DFT results

Li₃Bi₂O₂F₅ in Cmc2₁ by r2SCAN => formation energy per atom -2.53 eV/atom